pyrite-type LiO₂(001) slab, 4.8 Å film by HSE06 → density of states within about 0.2 eV of the Fermi level 0.282 states/eV per atom